Simulation summary

| crystal | space group | theory | result |
|---|---|---|---|
| tetragonal La1 O4 Sr1 V1 | I4mm | r²SCAN+U | m* of holes parallel to the (001) plane 25 m_0; effective hole mass along the crystallographic c axis 4.2 m_0 |
| monoclinic C6H6ONBr | P2_1 | r²SCAN+rVV10 | mh at 3° to the (001) plane normal 1.1 m_0; b-axis hole mass mh,b 12 m_0; hole effective mass mh* at 3° from [100] 22 m_0 |
| monoclinic S5 Si1 Y2 | P2_1/c | DFT-r2SCAN | hole effective mass mh* at 17° from [100] 1.1 m_0; b-axis hole mass mh,b 2.2 m_0; mh at 17° to the (001) plane normal 5.2 m_0 |
| NaTlCaO3 | P21/m | DFT-r2SCAN | hole eff. mass (10° from bc-plane normal) 0.99 m_0; b-axis hole mass mh,b 3.2 m_0; hole mass 10° off the c-axis 3.8 m_0 |